## w-BN in P6_3mc, #186
MACE-MPA-0 (machine-learned potential) results
ΔEf: -1.25 eV/atom
expt.: formation enthalpy = -262 kJ/mol, or -1.36 eV/atom (w-BN (wurtzitic), 298 K, derived from measured w-BN to h-BN transformation enthalpy, differential scanning calorimetry)

## orthorhombic W2HfTiO8 in Cmm2, #35
r2SCAN results
ΔEf: -2.69 eV/atom

## BiSb3Se2Te4 in R3m
PET-MAD-S 1.6+D3(BJ) (machine-learned potential) results
ΔEf: -0.23 eV/atom

## monoclinic TaSSe in P2_1/m, #11, 2D slab, 1L nanosheet
r2SCAN+D3(BJ) results
remark: doubtful: it includes the strain energy of another functional's geometry
ΔEf: -0.99 eV/atom